Simulation summary

The band of the twist of CH2 bonded to two C (the higher in wavenumber of 2 such; one mode per cell) at the reacting site after the step O-H* + SiMe3(NC4H8) → O-SiMe2(NC4H8)* + CH4 on α-cristobalite SiO₂(101) surface with 4.9 single silanol groups per nm² (1.6 nm² cell) was studied in r²SCAN+rVV10 (remark: not checked against measurements; the product may have lower forms), where its infrared band strength per cell for out-of-plane polarisation equals 0.5 km/mol.